Calculated properties

rev-vdW-DF2 gives CH2CNC adsorbed on Ru(0001) precovered with 3.9 N per nm² (1.02 nm² cell) (remark: the layer rearranges into a higher form than its reference, and a lower one may exist; the search may have missed a lower arrangement of the layer) a nearest-neighbour C_ads–Ru_surf distance of 1.98 angstrom, a nearest-neighbour N_ads–Ru_surf distance of 2.20 angstrom, a maximum C-N bond length within the adsorbate of 1.40 angstrom, a carbon–carbon bond length in the adsorbate of 1.44 angstrom and a maximum C-H bond length within the adsorbate of 1.10 angstrom.